Q: What does harmonic transition-state theory on r²SCAN+rVV10//rev-vdW-DF2 give for CH2CH2OH(a) → CHCH2OH(a) + H(a) on the Ru(0001) facet (remark: the same calculation in rev-vdW-DF2 missed its lab check on barriers)?
A: The log10 of the rate constant of the forward reaction in s⁻¹ at 200 °C is 10.3, the log10 of the rate constant of the forward reaction in s⁻¹ at 300 °C is 10.8, the log10 of the rate constant of the forward reaction in s⁻¹ at 400 °C is 11.2 and the log10 of the reverse rate coefficient in s⁻¹ per surface site at 300 °C, for unit coverages of the reacting species is 6.8.

Task: estimate the PBEsol ΔSCF on r²SCAN+rVV10 geometries result for a Si atom (in H3NSi3; bonded to H and N, and to 2 Ir of the surface; one of 2 alike) of reacted trisilylamine (split into H3NSi3 (on Ir) and 6 × H (on Ir)) on clean Ir(111) (adsorbate coverage of 0.98 per nm²) (remark: not checked against measurements; other products may be lower).
Answer: ΔBE(Si 2p3/2) vs. Si bonded to 3 H and N in SiH3(NSi2H6)(g) (adsorbate-free surface work function added) -1.23 eV